According to r2SCAN+rVV10 with HSE06 band edges, P-31m SrSb2O6(10-12) on Cm AlGa3N4(010) [wurtzite (11-20)] has a valence band offset ΔEv (positive if lower in AlGa3N4) of -2.84 eV and a conduction band offset ΔEc (positive if lower in AlGa3N4) of -1.72 eV.

At the r2SCAN+rVV10 level, I41/amd YSi2(103) on Pmmn Ag3Sn(001) shows an interface separation energy of 1.37 J/m2, a shortest interatomic distance across the interface of 2.44 Å and a contact potential difference of -0.05 eV.

At the r2SCAN+rVV10 with HSE06 band edges level, an AlInN2(100) [Pmc21] [wurtzite (11-20)]/InGa3N4(010) [Cm] [wurtzite (11-20)] junction shows a valence band offset ΔEv (positive if lower in InGa3N4) of -0.31 eV and a conduction band offset ΔEc (positive if lower in InGa3N4) of 0.02 eV.

According to r2SCAN with HSE06 band edges, a Gd3Si5 contact on Si(100), with interfacial Ga (remark: this method failed its lab check; 4f levels left out) has a Schottky barrier to the conduction band of 0.31 eV and a Schottky barrier to the valence band of 0.81 eV.

At the r2SCAN+rVV10 with HSE06 band edges level, a TmTl(110) [Pm-3m]/CaF2(110) [Fm-3m] Schottky contact (remark: this method failed a lab check: a barrier's change between two metals on one substrate; 4f levels left out) shows a Schottky barrier to the conduction band of 1.33 eV and a Schottky barrier to the valence band of 8.16 eV.

At the dielectric-dependent PBE0 level, GaN covered by a-Al0.9Be0.1O1.24N0.14 (remark: a learned potential made the glass) shows a calculated insulator bandgap Eg of 6.525 eV.

According to r²SCAN, Si0.5Ge0.5 on (110) Si with B substitution for either Ge or Si at the interface (0.6×10¹⁴/cm²) (remark: the alloy is an ordered stand-in) has an energy of segregation from the silicon interior to the interface of -0.17 eV and an E_seg (relative to bulk Si0.5Ge0.5) of 0.07 eV.

At the HSE06 + SOC level, the junction between Ge and Si0.375Ge0.625, (001) orientation, at the in-plane lattice constant of Ge shows a conduction band offset ΔEc (positive if lower in Ge) of -0.217 eV, a valence band offset ΔEv (positive if lower in Si0.375Ge0.625) of 0.220 eV, a calculated band gap of Ge of 0.716 eV and a calculated band gap of Si0.375Ge0.625 of 0.719 eV.

At the a dielectric-dependent hybrid + SOC level, the junction between PbZrO3 and BaZr0.25Hf0.75O3, (001) orientation, at the in-plane lattice constant of PbSnO3 shows a valence band offset ΔEv (positive if lower in BaZr0.25Hf0.75O3) of 1.202 eV, a calculated band gap of PbZrO3 of 3.475 eV and a calculated band gap of BaZr0.25Hf0.75O3 of 5.601 eV.

At the r2SCAN+rVV10 level, Pmc21 ScAlN2(110) on Fm-3m Al(110) (remark: carriers leaked into the film; an idealized interface; this method failed its lab check) shows an inverse interfacial capacitance density at fixed ionic positions of -0.6 m²/F and an interface contribution to EOT (frozen ions) of -0.2 Å.

At the r2SCAN+rVV10 level, InPS4(100) [I-4] grown on Ba3W2O9(11-20) [R-3c] shows an interface separation energy of 0.23 J/m2, a shortest interatomic distance across the interface of 3.00 Å and an interface dipole potential step ΔV of 0.29 eV.

According to r2SCAN+rVV10, Fm-3m NbN(100) on I4/mmm ZrH2(112) has an interface separation energy of 2.14 J/m2, a shortest interatomic distance across the interface of 2.13 Å and a contact potential difference of -0.06 eV.